Calculated properties

Calculations on an O atom (neighbours Ga at 1.88 Å (which has 5 O), In at 2.04 Å (5 O), In at 2.18 Å (4 O); 3.87 Å from the defect) at an O vacancy holding one H (charge -1; as H on metal; the missing O was bonded to 1 In, 1 Ga and 2 Zn; nearest metals In at 1.7 Å, In at 2.1 Å, Zn at 2.2 Å, Ga at 2.7 Å and Zn at 3.2 Å) in amorphous In-Ga-Zn oxide (In:Ga:Zn = 1:1:2) with HSE06 on r2SCAN geometries (remark: such values missed their lab check; a learned potential made the glass; metals trap two of the electrons, and in HSE06 such forms are almost never as stable as charge +1; includes a lasting rearrangement of the glass) yield a ¹⁷O C_Q of 3.69 MHz and an electric field gradient asymmetry parameter of 0.55.
With r2SCAN+rVV10, we obtain for a bilayer of MoSSe (Se-Mo-S from the bottom) on WSe2 in AbA AbA stacking (stacking sequence read from the bottom up, capital letters denote anions, lattice-matched by strain) (remark: not checked against measurements) a total energy minus that of the AbA BcB stacking sequence of 67.03 meV per unit cell, a vertical distance between the nearest atomic planes of adjacent layers of 3.876 Å and a ΔV (top vacuum − bottom vacuum) of -740.0 mV.
With scalar-relativistic PBE0, we obtain for an isolated pair of neutral Zr and Re atoms (lowest electronic state found, relative to the separate atoms) (remark: not checked against measurements) an energy relative to the separated atoms at R = 0.35 Å of 10086.0 eV, an energy relative to the separated atoms at R = 0.4 Å of 6925.4 eV, an energy relative to the separated atoms at R = 0.45 Å of 4859.2 eV, an energy relative to the separated atoms at R = 0.5 Å of 3428.3 eV, an energy relative to the separated atoms at R = 0.6 Å of 1810.1 eV and an energy relative to the separated atoms at R = 0.7 Å of 1033.7 eV.
Calculations on MoCl5 adsorbed on Mo(321) with rev-vdW-DF2 (remark: this method missed its lab check on binding energies; some starts fell apart, so it may be short-lived) yield a harmonic-oscillator adsorption free energy at 10 Pa, 200 °C of -5.58 eV, a harmonic-oscillator adsorption free energy at 10 Pa, 300 °C of -5.29 eV and a harmonic-oscillator adsorption free energy at 10 Pa, 400 °C of -5.01 eV.
Calculations on the reaction H2* → 2 H* on Ru(0001) precovered with 1.9 dmpd per nm² (1.59 nm² cell, dmpd: 2,4-dimethylpentadienyl) with rev-vdW-DF2 (remark: this method missed its lab check on clean surfaces' barriers; an adsorbed state may be short-lived) yield a forward barrier Ea,fwd, referenced to the adsorbed reactant of 0.00 eV.
Calculations on one Sb atom on free-standing monolayer 1H-WS2 with two neighbouring empty S columns with rev-vdW-DF2 on r2SCAN+rVV10 geometries (remark: the same calculation in r2SCAN+rVV10 missed its lab check) yield a binding strength at the deepest site, measured from the isolated atom (positive if bound) of 3.22 eV, an ETS (through-sheet penetration, free atom = 0) of 0.70 eV, a ΔE_min (ref. adatom on pristine sheet) of -2.93 eV and an ETS for penetration vs. adatom on the pristine sheet of 0.99 eV.
Calculations on the gas-phase dissociation SbMe2(iPr) → SbMe(iPr) + CH3 with ωB97M-V//ωB97X-D3(BJ) (remark: not checked against measurements) yield a bond dissociation energy (BDE) at 0 K of 2.54 eV.
With HSE, we obtain for a vacancy of O next to a vacancy of O in hexagonal La2O3 (space group P-3m1) (charge -3, spin 3/2, on the O site with 4 La at a mean 2.39 Å and the O site with 4 La at a mean 2.39 Å, about C2h symmetry, nucleus: La with 5 O at 2.40 to 2.90 Å, with the most spin, mean of 2 alike) (remark: the ground state is unsure) a ∫(ρ↑ − ρ↓) dV over the atom's Voronoi cell of 0.548 electrons, a site-projected net spin of s character (PAW sphere) of 0.009 electrons, a p-orbital spin population in the atom's PAW sphere of 0.019 electrons, a d-projected spin magnetization within the atom's PAW sphere of 0.182 electrons and a f-orbital spin population in the atom's PAW sphere of 0.012 electrons.
With r2SCAN+rVV10, we obtain for a 4-atom Ta cluster on a free monolayer of MoS2, with one top S in 16 missing (lowest flat-lying form) (remark: the flat form isn't level) a minimum Ta–Ta distance within the cluster of 2.56 Å, a d_min(S_surf) of 2.33 Å, a Σq_Bader over the cluster atoms of 2.55 e, a Hirshfeld-partitioned net spin moment on the supported cluster of 1.2 Bohr magnetons and an adhesion energy from a single-point free-cluster reference at the supported geometry (positive if bound) of 10.20 eV.
Calculations on LaRu3B2 (space group P6/mmm) (r2SCAN structure) with LAK yield a resistivity–mean free path product for transport along a, constant-λ approximation of 12.1 ×10⁻¹⁶ Ω m², a product of bulk resistivity and electron mean free path for current along c, with constant mean free path of 8.64 ×10⁻¹⁶ Ω m² and a resistivity-mean free path product ρλ in the constant-λ approximation (from the orientationally averaged conductivity) of 10.7 ×10⁻¹⁶ Ω m².
Calculations on dissociative electron ionisation of an isolated TeOF3 molecule into TeOF2⁺, atomic fluorine and 2 outgoing electrons with ωB97M-V//ωB97X-D3(BJ) (remark: not checked against measurements) yield a thermochemical threshold at 0 K of 12.92 eV.
Calculations on an isolated system of one neutral chlorine atom and one neutral barium atom (lowest state found, head-on (180° c.m. scattering), c.m. energies) with scalar-relativistic MP2 (remark: not checked against measurements) yield a distance of closest approach r0 at E = 1 eV of 1.961 Å, a distance of closest approach r0 at E = 3 eV of 1.885 Å, a distance of closest approach r0 at E = 10 eV of 1.711 Å, a distance of closest approach r0 at E = 30 eV of 1.467 Å, a distance of closest approach r0 at E = 100 eV of 1.156 Å and a distance of closest approach r0 at E = 300 eV of 0.861 Å.
With PBE0-D3(BJ), we obtain for gaseous ScBr (remark: a ground state's spin is unsure) a magnitude of the dipole moment of 3.66 D, a HOMO eigenvalue of -4.97 eV, a calculated frontier orbital energy gap of 2.80 eV, a zero-point energy (ZPE) of 1.9 kJ mol⁻¹, an entropy at 298 K and standard pressure of 246 J/(mol K) and a harmonic wavenumber of the strongest infrared band of 320 cm-1.
With G0W0@r2SCAN + r2SCAN+rVV10 relaxation energies, we obtain for a Si atom occupying a Se lattice site (Si_Se) in wurtzite cadmium selenide (space group P63mc) (remark: spin-orbit coupling matters here, and is left out; a charge may not be stable; not converged with the cell's size; not checked against measurements) a transition level ε(3+/2+) measured from the VBM of 0.37 eV.
Calculations on the reaction Sc* + F* + HCOOH(g) → Sc(HCOO)* + HF(g) at a top Sc atom (originally bonded to 5 F) on ScF3(100) at its fivefold site (1.62 nm² cell) with HSE06-D3(BJ)//r2SCAN+rVV10 (remark: not checked against measurements) yield a ligand-uptake reaction energy of -0.73 eV.
With LAK on r2SCAN geometries, we obtain for an In atom (bonded to 5 O and 1 H; to 6 O without the defect; 2.02 Å from the defect) at an O vacancy holding one H (charge -1; as H on metal; the missing O was bonded to 3 In and 1 Ga; nearest metals Ga at 1.7 Å, In at 1.8 Å, In at 2.5 Å, Ga at 3.6 Å and Ga at 3.7 Å) in amorphous indium gallium oxide with an atomic In:Ga ratio of 1:1 (remark: such values missed their lab check, which had only other elements; a learned potential made the glass; metals trap two of the electrons, and in HSE06 such forms are almost never as stable as charge +1) a ¹¹⁵In C_Q of -253 MHz.
Calculations on a Hf atom (bonded to 4 Br, and to 2 N of the surface) of intact adsorbed HfBr4 on amorphous Si3N4 with NH2 and NH surface densities of 4.3 and 4.3 nm⁻², respectively (surface coverage 0.86 nm⁻²) with PBEsol ΔSCF on r2SCAN+rVV10 geometries (remark: not checked against measurements; one small patch, and a learned potential made the glass; the surface is metastable, as it has a lower form; at best metastable, as a reacted form is lower; less sure, as electrons probably drifted into a level that the hole pulls down; less sure for a transition metal in a compound) yield a Hf 4f7/2 binding energy shift relative to Hf bonded to 4 Br in gas-phase HfBr4 of -2.80 eV.
Calculations on the aqueous conversion of [Ca(NO3)(H2O)6]⁺ (distorted dodecahedral, singlet, ligand bound by 2 O) to [Ca(NO3)(H2O)7]⁺ (dodecahedral, singlet, ligand bound by 1 O) (balanced by liquid water; ligand, in any protonation state: nitrate) with PBE0-D3(BJ)/SMD//B3LYP-D4 with no outer waters (remark: not checked against measurements) yield a change in standard Gibbs free energy at 25 °C of 9.9 kJ mol⁻¹.
With r2SCAN on HSE06 geometries, we obtain for Ge on In's site next to N on O's site in bixbyite In2O3 (space group Ia-3) (charge +3, spin 1/2, on the In site with 6 O at a mean 2.19 Å, about C1 symmetry, nucleus: In with 6 O at 2.11 to 2.33 Å, 3.19 Å from the atom with the most spin) a quadrupolar coupling constant CQ of ¹¹⁵In of 223 MHz and a ∫(ρ↑ − ρ↓) dV over the atom's Voronoi cell of 0.007 electrons.
Calculations on an O atom (bonded to 3 In and 1 Ga; 3.02 Å from the defect) at an O vacancy (charge 0; the missing O was bonded to 2 In and 1 Zn; nearest metals In at 1.8 Å, In at 1.9 Å, Zn at 2.0 Å, Ga at 3.0 Å and Zn at 3.4 Å) in a-InGaZnO4 cooled at a rate of 3 × 10¹² K/s with r²SCAN (remark: such values missed their lab check; a learned potential made the glass) yield a ¹⁷O C_Q of 2.27 MHz and an electric field gradient asymmetry parameter of 0.80.
With optB88-vdW//rev-vdW-DF2, we obtain for Si2H6 adsorbed on Ir(111) precovered with 13.6 F per nm² (1.03 nm² cell) (remark: the same calculation in rev-vdW-DF2 missed its lab check on clean surfaces; an adsorbed state may be short-lived; it may split as it lands) a surface binding energy of the adsorbate, Eb (negative if bound) of -2.70 eV.
Calculations on adsorbed Cu cluster of size n = 4 on Si(111) whose top Si atoms each carry one H (unreacted adsorbed state) with GGA-PBEsol (remark: the same calculation in r2SCAN+rVV10 missed its lab check; rests on an intact structure that is metastable against reacting with the surface) yield an energy of the heaped or upright form less the flat-lying form of 0.31 eV.
Calculations on an isolated system of one neutral nitrogen atom and one neutral tungsten atom (lowest-energy state found, separate α and β spatial orbitals) with scalar-relativistic r2SCAN yield a ⟨S**2⟩ at r = 0.5 Å of 0.75, a ⟨S**2⟩ at r = 0.6 Å of 0.75, a ⟨S**2⟩ at r = 0.7 Å of 0.83, a ⟨S**2⟩ at r = 0.8 Å of 0.92, a ⟨S**2⟩ at r = 0.9 Å of 3.76 and a ⟨S**2⟩ at r = 1 Å of 3.76.
With LDA, we obtain for wurtzite Ga0.75Sc0.25N alloyed with Lu at 12.5% of the cation sites (cell and ions relaxed to zero stress, single Ga30Sc12Lu6N48 SQS cell) (remark: not checked against measurements) a lattice parameter a of 3.317 Å and a cell length c of 5.122 Å.